DFT results

According to r²SCAN+rVV10, U(C2O4)2·2H2O [C2/c] has an exfoliation energy of 28.18 meV/Å².
According to DFT (r2SCAN), Ti3GaC2 [P63/mmc] has a crystal density of 5.26 g/cm³, an energy above the lowest-energy combination of other phases of -9 meV atom⁻¹, a cohesive energy Ec of 6.28 eV per atom and a DOS at the Fermi level of 0.28 per eV per atom.
At the DFT (r2SCAN) level, the (100) surface of chalcopyrite zinc germanium arsenide [I4̄2d] shows a surface energy of 0.80 J/m².
According to HSE06, as a correction to r²SCAN+rVV10, the (111̄) surface of Cd₂SeTe₃Zn₂ [C2] has an ionization energy (HSE06) of 5.73 eV and a HSE06 electron affinity of the most stable surface of 3.87 eV.
At the r²SCAN+rVV10 level, a neutral Ga vacancy in AgHg2GaTe4 [I-42m] shows a net moment change per monovacancy (ΔM_vac) of 0.00 μB.
According to DFT (r2SCAN), Ga₃Ru [P4₂/mnm] has a modulus of rigidity (G) of 71 GPa and a Young's modulus of 178 GPa.
According to DFT (r2SCAN), the (011) surface of Ag₄Ba₃Sn₄ [Immm] has a work function of 2.63 eV.
According to hybrid DFT (HSE06), AlCNSi [Pmc2₁] has a total magnetic moment per atom of 0.00 μB per atom.
According to DFT (r2SCAN), the (103) surface of Ga₂LaNiRh [P4/nmm] (non-spin-polarized) has a surface energy of 1.37 J/m².
At the DFT (r2SCAN) level, B₄HfY [Pmmm] shows a calculated Eg of 0.00 eV.
At the the study of a defect in HSE06 (with r²SCAN+rVV10's lattice and size correction) level, the Sn_P defect in tetraphosphorus hexasulfide [P2₁/c] shows a HSE06 donor ionization energy of 1.92 eV, a HSE06 acceptor ionisation energy of the defect, measured from the top of the valence band of 1.41 eV and a deepest defect level from the nearest band edge (HSE06) of 1.41 eV.
At the DFT (r2SCAN) level, AuCd₃Pd₄ [Pmmm] shows a volume of 16.7 Å^3/atom.
At the DFT (r2SCAN) level, Sc3PtZn2 [P-3m1] shows a crystal density of 7.06 g/cm³, an energy above the lowest-energy combination of other phases of -4 meV atom⁻¹, a cohesive energy Ec of 4.19 eV per atom and a DOS at the Fermi level of 0.64 per eV per atom.
According to band alignment in G0W0 (on r²SCAN's bands), the (001) surface of O₄PbZr [I4₁/a] (remark: about 0.8 eV less on a face of like energy) has an IP (G0W0) of 8.27 eV and a one-shot GW electron affinity at the most stable facet of 5.21 eV.
According to DFT (r2SCAN), the (100) surface of BaAl4 [I4/mmm] has a work function of 3.41 eV.
According to DFT (PBEsol), Ga₂NTi₃ [P4₁32] has a crystal density of 6.31 g/cm³, an energy above the lowest-energy combination of other phases of 47 meV atom⁻¹ and a DOS at the Fermi level of 0.73 per eV per atom.